Simulation summary

compound; system; method; remark; EB(Ti 2p3/2) − EB(substrate Ti 2p3/2) [eV]
TiN(111), with a full layer of O in the places of the next N, and H on one O in three; "surface Ti atom (bonded to 2 O and 3 N, and to O of the adsorbate; 1.1 Å below the adsorbate-free surface's top heavy atom; one of 3 alike) beside reacted butanal (turned into C4H9O2 (with OH from the slab, on Ti)), coverage 1.08 per nm²"; PBEsol ΔSCF on r²SCAN+rVV10 geometries; "its lab check passed, but had no case like this; an idealized termination; other products may be lower"; 0.22
bare (001) surface of C54-TiSi2; "surface Ti atom (bonded to H and 8 Si; level with the adsorbate-free surface's top heavy atom) beside intact adsorbed trisilylamine, coverage = 0.64/nm2"; PBEsol ΔSCF on r²SCAN+rVV10 geometries; "its lab check passed, but had no case like this; the thin slab distorts; the surface is metastable, as it has a lower form; at best metastable, as a reacted form is lower; a bond of the surface opens"; 0.30